Simulation summary

| Compound | Functional | Remark | Formation energy when neutral (from solid Te and solid Se) [eV] |
|---|---|---|---|
| Te on Se's site in free-standing monolayer 1T-PtSe2 | rev-vdW-DF2 | not checked against measurements | 0.16 |